Within PBEsol, TiWO5 (Pmc21) (remark: doubtful) is found to have a hole mass (harmonic mean over directions) of 1.738 m_e.
Within PBE+D3, chalcopyrite MgSiP2 (+3% biaxial strain in the (001) plane, other dimensions held) is found to have a hole mass (harmonic mean over directions) of 0.312 m_e.